Simulation summary

crystal  space group  theory  V/N [Å³/atom]
Rh₂Pt  P3̄m1  TM  14.2
CsPbSe₃  P1̄  HSE06  40.0
ZrSnPtS₆  Cm  rVV10  21.9
La3CePt16In4  P-43m  r2SCAN  18.9
CsHO  Cmc2₁  r²SCAN+D3(BJ)-ATM  18.2
Zn₄As₇P  P1  r2SCAN  22.9
NbPtS3Se  Pm  r²SCAN+D3(BJ)  19.4
Fe2Co4Ni3Pd  P1  PBEsol  11.0
Cd₄HgS₄Se  R3m  PBEsol  25.5
Nb₂TaV₂Al  C2/m  PBEsol  15.9
Ru₂CoAl₃  P4/mmm  SevenNet-l3i5 (machine-learned potential)  12.9
AgAlTeSe  I2₁2₁2₁  HSE06  27.6
PtSbTe  P2₁3  PET-OMAD-S (machine-learned potential)  23.4
HfZr₂SSe₃Te₂  Cm  r²SCAN+D3(BJ)  27.0
CaMgTeSO₈  P3m1  vdW-DF3-opt1  13.9
Mg4Ag6InHg  P2/m  PET-MAD-S 1.6 (machine-learned potential)  18.4